Calculated properties

CdHgSeTe in P4/mmm by DFT-LDA => density of states within about 0.2 eV of the Fermi level 0.373 states/eV per atom, shear modulus (Hill average) 28.11 GPa, Young's modulus (Hill average) 74.33 GPa, elastic constant C11 106.5 GPa, elastic constant C12 62.51 GPa, elastic constant C13 42.16 GPa
TiGa2AlP4 in Pm by r2SCAN meta-GGA => density of states within about 0.2 eV of the Fermi level 0.363 states/eV per atom, spin polarisation near the Fermi level 83.26 %, largest spin moment on one atom 0.761 μB
alpha-elemental tin in Fd-3m, +0.8% uniaxial strain along [001] by SCAN => density of states within about 0.2 eV of the Fermi level 0.100 states/eV per atom
ordered CuTe0.5Se0.5 in P-6m2 by RPBE+D3 => density of states within about 0.2 eV of the Fermi level 0.579 states/eV per atom
AsNbPTa in Imm2, -2% biaxial strain in the (001) plane by DFT (PBEsol) => density of states within about 0.2 eV of the Fermi level 0.166 states/eV per atom
HfZrN2 in P-3m1 by DFT (PBEsol) => density of states within about 0.2 eV of the Fermi level 0.277 states/eV per atom
LiNiSi2 in Cmcm by DFT (PBE) => density of states within about 0.2 eV of the Fermi level 0.398 states/eV per atom
ordered Hf0.5Ti0.5Ge in Cmmm, +3% uniaxial strain along [010] by vdW-DF-C09 => density of states within about 0.2 eV of the Fermi level 0.463 states/eV per atom, energy relative to the unstrained cell 5.058 meV/atom, uniaxial stress, positive in tension 2.913 GPa
Ag2Nb2O3Se3 in R3 by LAK => density of states within about 0.2 eV of the Fermi level 0.462 states/eV per atom
MnNiSe2 in P-3m1, at 2.5 GPa by DFT (PBEsol) => density of states within about 0.2 eV of the Fermi level 0.498 states/eV per atom, mean Fermi velocity 3.628 10⁵ m/s, spin polarisation near the Fermi level 20.17 %, largest spin moment on one atom 3.252 μB
FePd9 in P-6m2 by DFT (PBE) => density of states within about 0.2 eV of the Fermi level 1.608 states/eV per atom, spin polarisation near the Fermi level -30.07 %, largest spin moment on one atom 3.035 μB
CrPtS4 in P2/m, +3% biaxial strain in the (100) plane, other dimensions held by rVV10 => density of states within about 0.2 eV of the Fermi level 0.452 states/eV per atom, spin polarisation near the Fermi level 37.78 %, largest spin moment on one atom 2.453 μB, energy relative to the unstrained cell 18.50 meV/atom, mean in-plane stress, positive in tension 5.068 GPa
indium metal in Fm-3m by r2SCAN meta-GGA => density of states within about 0.2 eV of the Fermi level 0.432 states/eV per atom, mean Fermi velocity 15.21 10⁵ m/s
WReSnSe6 in Cm, +2% biaxial strain in the (001) plane, other dimensions held by DFT-LDA (remark: doubtful) => density of states within about 0.2 eV of the Fermi level 0.357 states/eV per atom
C4SiTa3 in P-43m, +3% uniaxial strain along [001] by MS2 => density of states within about 0.2 eV of the Fermi level 0.541 states/eV per atom
Pb5C4Ge in R3m by DFT (PBEsol) => density of states within about 0.2 eV of the Fermi level 0.193 states/eV per atom
Ag2Mg in Immm, -1.5% uniaxial strain along [001] by WC => density of states within about 0.2 eV of the Fermi level 0.289 states/eV per atom, mean Fermi velocity 12.40 10⁵ m/s
Li5N2ScTe in P4/mmm by DFT (PBEsol) (remark: doubtful) => density of states within about 0.2 eV of the Fermi level 0.070 states/eV per atom
AuBSe2 in P3m1 by rSCAN => density of states within about 0.2 eV of the Fermi level 0.263 states/eV per atom
NbS2, sheet by DFT (PBE) => density of states within about 0.2 eV of the Fermi level 0.627 states/eV per atom
IrPtSi2 in Pmn21, -0.5% uniaxial strain along [100] by DFT (PBEsol) => density of states within about 0.2 eV of the Fermi level 0.134 states/eV per atom
AgNiAl3 in P3m1 by DFT (PBEsol) => density of states within about 0.2 eV of the Fermi level 0.197 states/eV per atom
vanadium(IV) oxide in P42/mnm, on the lattice of NbO2 by DFT (PBE) => density of states within about 0.2 eV of the Fermi level 0.647 states/eV per atom, spin polarisation near the Fermi level 99.98 %, largest spin moment on one atom 1.155 μB
dititanium nitride in R-3m by DFT (PBE) => density of states within about 0.2 eV of the Fermi level 0.832 states/eV per atom, mean Fermi velocity 2.932 10⁵ m/s, Drude plasma energy (mean over directions) 4.323 eV, Drude plasma energy (in the basal plane) 4.127 eV, Drude plasma energy (along c) 4.690 eV, resistivity times mean free path, ρλ (mean over directions) 8.845 10⁻¹⁶ Ω m²
INNi3Sn2 in R3m, -0.5% uniaxial strain along [1-100] by vdW-DF-cx => density of states within about 0.2 eV of the Fermi level 0.467 states/eV per atom
Cu3Au-type Pt3Ti by r2SCAN meta-GGA (remark: doubtful) => density of states within about 0.2 eV of the Fermi level 0.385 states/eV per atom, mean Fermi velocity 2.657 10⁵ m/s
ReS2Se2Ta in P-6m2 by r²SCAN+rVV10 => density of states within about 0.2 eV of the Fermi level 0.680 states/eV per atom
AuLiScSn in F-43m by BLYP => density of states within about 0.2 eV of the Fermi level 0.572 states/eV per atom, mean Fermi velocity 3.889 10⁵ m/s
Ce in P63/mmc by DFT (PBEsol) (remark: doubtful) => density of states within about 0.2 eV of the Fermi level 2.655 states/eV per atom, mean Fermi velocity 2.663 10⁵ m/s
metallic silver in I4/mmm by DFT (PBE) => density of states within about 0.2 eV of the Fermi level 0.265 states/eV per atom, mean Fermi velocity 14.16 10⁵ m/s
CMo3N3Ti in P3m1 by DFT-LDA => density of states within about 0.2 eV of the Fermi level 0.298 states/eV per atom
GeInP in P63/mmc by PBE+D3 (remark: doubtful) => density of states within about 0.2 eV of the Fermi level 0.434 states/eV per atom